DFT results

GGA-PBEsol predicts that orthorhombic Ba₂CdSb₂ in Cmc2₁ has a formation energy of -0.89 eV per atom.

r²SCAN gives platinum on the copper site (PtCu) (site 2 of 2) in triclinic MgCu₂Zn₁₀ in P1̄ (sublattice concentration 1/4) (remark: doubtful: the k-mesh, or the interpolation on it, may be too coarse) a unit cell dimension a of 5.094 angstrom, a b-axis lattice constant of 6.436 angstrom and a lattice constant c of 6.703 angstrom.

HSEsol predicts that rhombohedral Cd₃Hg₂Se₅(112̄0) surface in R3m (4.3 Å slab) has a CBM depth below vacuum of 3.79 eV.

GGA-PBEsol predicts that a neutral lead-on-sulfur antisite defect (PbS) (site 1 of 3) in orthorhombic Pb₄CdS₅ in Immm (30-atom cell, μ_i = μ_i(pure element)) has a formation energy E_f of 3.24 eV.

r²SCAN gives bromine on the chlorine site (BrCl) (site 1 of 2) in tetragonal Cs₂AgPbCl₆ in I4/m (sublattice concentration 1/18) a density of states N(E) averaged over approximately E_F ± 0.4 eV of 0.148 states/eV per atom.

HSE predicts that monoclinic RbK₄F₅(100) surface in C2/m (11.0 Å slab) has a theoretical energy band gap of 5.50 eV.

HSE12 gives a thin (100)-oriented layer of Ir₂CoNi (thickness ≈ 7 Å) (remark: doubtful) a work function φ of 4.82 eV.

MS-PBEl gives WIr2Al in P4/mmm a volume per atom of 14.1 A^3/atom.